Within DFT-PBEsol, C$_{3}$Mo$_{2}$Nb$_{2}$Ta$_{2}$ [C2/m, monoclinic] (under biaxial strain of +3% in the (001) plane) is found to have an electronic density of states near the Fermi level (within about 0.2 eV) of 0.414 states/eV per atom, an E$_{strained}$ − E$_{unstrained}$ of 36.66 meV per atom and a half-trace of the in-plane stress tensor (compression negative) of 14.44 GPa.
ClSc [R-3m, rhombohedral] (at the lattice parameters of YCl) was studied in DFT-r2SCAN, where its electronic density of states near the Fermi level (within about 0.2 eV) equals 1.325 states/eV per atom and its mean carrier speed at the Fermi energy equals 1.349 10⁵ m/s.